Crystal, Space group, System, Theory, Remark, Highest optical phonon frequency at Γ [cm⁻¹]
BaZn4La, "F-43m, No. 216", -, PET-OMat-S (machine-learned potential), without LO-TO splitting, 122
Mo2Cr3Fe, "R-3m, No. 166", under 8 GPa pressure, r2SCAN meta-GGA, without LO-TO splitting, 402
In2Ga6Se7S, "P3m1, No. 156", "+1% (0001) biaxial strain, out-of-plane dimension fixed", rVV10, without LO-TO splitting, 285
FeB-type TiSi, Pnma, "+1% biaxial strain in the (001) plane, other dimensions held", HSE06 hybrid DFT, without LO-TO splitting, 455
Li2NaTa3O9, "P-3m1, No. 164", -, r2SCAN+D3(BJ)-ATM, without LO-TO splitting, 1016
Pb2CdI6, P-31m, at 1.5 GPa, r2SCAN+D3(BJ), without LO-TO splitting, 126
BaSrCu2S2F2, "P4mm, No. 99", under +3.6% shear between [110] and [001], r2SCAN+D4, without LO-TO splitting, 315
Zr4Ga3Si5, "Cm, No. 8", -, DFT (PBEsol), without LO-TO splitting, 372
RuAl2, "Fddd, No. 70", -, DFT (PBEsol), without LO-TO splitting, 470
ZrTe2, R-3m, +1% biaxial strain in the (0001) plane, BEEF-vdW, without LO-TO splitting, 199
MgZn2O3, "Cmc21, No. 36", -, DFT (PBEsol), without LO-TO splitting, 586
CoIr3Sb4Te4, "R3, No. 146", "+2.4% (0001) biaxial strain, out-of-plane dimension fixed", r2SCAN meta-GGA, without LO-TO splitting, 215
K2ScInI4Br2, P-1, -, SevenNet-l3i5 (machine-learned potential), without LO-TO splitting, 199
TiSe, "P-6m2, No. 187", -, DFT (PBEsol), without LO-TO splitting, 293
Mo2STe3, "P-3m1, No. 164", "-3% (0001) biaxial strain, out-of-plane dimension fixed", r2SCAN+rVV10, without LO-TO splitting, 418
BaSrCdBr6, "Imm2, No. 44", -, DFT (PBEsol), without LO-TO splitting, 147